Computed values

Crystal; Space group; Method; Remark; Result
Li1 Na2 Ni1 O5 Sb1; P-1; r²SCAN+U; -; V/N 10.7 Å^3/atom
F9 Li2 Ni2; P1; r²SCAN+U; -; "crystallographic density Dx 3.78 g cm⁻³; formation energy with respect to competing phases 61 meV/atom"
Fe7Co5Ga4; P-43m; PBE; -; net spin moment 1.30 μ_B/atom
Ag3AsS3; R3c; r²SCAN+rVV10; -; net spin moment 0.00 μ_B/atom
Cs2HgMnCl6; P4/mmm; r²SCAN; -; heat of formation -1.69 eV atom⁻¹
Co1 O2 Rb1; I-42d; r²SCAN+U+rVV10 fit to orders, mean field; -; mean-field Néel temperature T_N from energy mapping 1134 K
Eu1 Li5 S4; R-3m; r²SCAN; the magnetic order is undecided; "maximum atomic magnetic moment μ_max 6.27 Bohr magnetons; μ_0M_s 0.38 T; abs(P(EF)) 100 %"
As4 K6 Tc1; P63mc; r²SCAN; -; "maximum atomic magnetic moment μ_max 0.63 Bohr magnetons; μ_0M_s 0.03 T; abs(P(EF)) 100 %; energy of the lowest non-ferromagnetic order relative to the ferromagnetic state 11 meV per magnetic atom"